Simulation summary

When Ni$_4$Ba$_4$SiGe$_7$ (Cm) is calculated with PET-OMat-S (machine-learned potential) (remark: doubtful: the reference from which the result counts may be unsound), the BaNiGe$_2$–BaNiSi$_2$ mixing energy (Cmcm endmembers as reference) is 4.981 meV per atom.